Computed values

With rev-vdW-DF2, we obtain for an ordered monolayer of the carboxylic acid C7H5F9O2 (R-COOH → RCOO* + ½ H2, R = 1H,1H,2H,2H-perfluorohexyl) on clean Ni(111) single-crystal surface (surface density 2.75 molecules per nm², 1 in each cell) (remark: not checked against measurements) a SAM formation energy per molecule vs the unfunctionalized surface and gas-phase precursor (negative if exothermic) of -1.19 eV, an areal reaction energy ΔE/A (uncoated surface and gas as reference, ΔE < 0 favorable) of -3.3 eV/nm² and a substrate workfunction (WF) before SAM deposition of 5.36 eV.
Calculations on an ordered monolayer of the thiol C10H5F17S (R-SH → RS* + H*, R = 1H,1H,2H,2H-perfluorodecyl, H* on a surface anion) on pristine (1-102) face of the α polymorph of Al2O3 (surface density 2.05 molecules per nm², 1 in each cell) with r2SCAN+rVV10 on rev-vdW-DF2 geometries (remark: not checked against measurements) yield a SAM formation energy per molecule vs the unfunctionalized surface and gas-phase precursor (negative if exothermic) of -2.57 eV.
Calculations on an ordered monolayer of the phosphonic acid C11H26NO3P (R-PO(OH)2 → RPO3H* + ½ H2, R = 11-aminoundecyl) on clean NiAl(110) surface (surface density 4.33 molecules per nm², 1 in each cell) with rev-vdW-DF2 (remark: not checked against measurements) yield a SAM formation energy per molecule vs the unfunctionalized surface and gas-phase precursor (negative if exothermic) of -3.28 eV, an areal reaction energy ΔE/A (uncoated surface and gas as reference, ΔE < 0 favorable) of -14.2 eV/nm² and a substrate workfunction (WF) before SAM deposition of 4.95 eV.
With rev-vdW-DF2, we obtain for an ordered monolayer of the carboxylic acid C8H8O2 (R-COOH → RCOO* + ½ H2, R = benzyl) on clean Cu(100) single-crystal surface (surface density 3.94 molecules per nm², 2 in each cell) (remark: not checked against measurements) a SAM formation energy per molecule vs the unfunctionalized surface and gas-phase precursor (negative if exothermic) of -1.37 eV, an areal reaction energy ΔE/A (uncoated surface and gas as reference, ΔE < 0 favorable) of -5.4 eV/nm² and a substrate workfunction (WF) before SAM deposition of 4.82 eV.